P6/mmm TiB2(10-12) on a R-3m NaTlO2(10-14) substrate | r²SCAN+rVV10 with HSE06 band edges (remark: this method failed a lab check: a barrier's change between two metals on one substrate) | Schottky barrier height for electrons: -0.376 eV | Schottky barrier height for holes: 2.20 eV
R-3m Bi4Se3(0001) on a R-3c AlF3(0001) substrate | r²SCAN+rVV10 with HSE06 band edges (remark: this method failed a lab check: a barrier's change between two metals on one substrate) | Schottky barrier height for electrons: 0.855 eV | Schottky barrier height for holes: 9.89 eV